| compound | space group | case | theory | remark | result |
|---|---|---|---|---|---|
| gaseous Si(NMe2)(OMe)3 | - | name: (dimethylamino)trimethoxysilane | binary-encounter-Bethe (BEB) theory on G0W0 levels//ωB97X-D3(BJ) | not checked against measurements | total electron-impact ionization cross section at 10 eV 0.181 Å²; total electron-impact ionization cross section at 12 eV 0.765 Å²; total electron-impact ionization cross section at 15 eV 2.76 Å²; total electron-impact ionization cross section at 20 eV 8.06 Å²; total electron-impact ionization cross section at 30 eV 16.3 Å²; total electron-impact ionization cross section at 50 eV 23.5 Å² |
| gaseous ZrCl4(NCMe) | - | name: (acetonitrile)tetrachlorozirconium | PBE0-D3(BJ)//ωB97X-D3(BJ) | not checked against measurements | anion vertical detachment energy (the anion is rearranged) 3.42 eV |
| tetragonal HfSiO<sub>4</sub> | I4<sub>1</sub>/amd | F-F pair (F<sub>O</sub>–F<sub>O</sub>), charge +1, spin 1/2, about C2 symmetry, nucleus: O with 1 Si at 1.63 Å and 2 Hf at 2.19 to 2.24 Å, 1.63 Å from the atom with the most spin, mean of 2 alike | HSE06 | this charge is never the stable one | principal ¹⁷O hyperfine value (smallest in size) -31.5 MHz; principal ¹⁷O hyperfine value (middle in size) -31.6 MHz; principal ¹⁷O hyperfine value (largest in size) -51.6 MHz; core-polarization part of the isotropic ¹⁷O hyperfine coupling 4.46 MHz |
| O-site C with added H close to the a-HfO<sub>2</sub>/a-InGaZn<sub>4</sub>O<sub>7</sub> interface | - | 0.2 Å into the amorphous HfO2 from interface 1 | HSE06 | one site in one model; a metastable level; the glass itself may hold the carrier; its depth differs with its charge; this method missed its lab check | transition level above valence band of amorphous InGaZn4O7 (0/-1) 2.13 eV |